Calculated properties

When PO<sub>2</sub>F (P2<sub>1</sub>, no. 4) is calculated with HSE06 hybrid DFT, the calculated minimum direct energy gap is 7.74 eV.
When TiAlSc<sub>16</sub>Fe<sub>3</sub>Cu<sub>15</sub>O<sub>38</sub>N (P3, no. 143) is calculated with r2SCAN+U, the atomic volume is 12.3 Å³ per atom.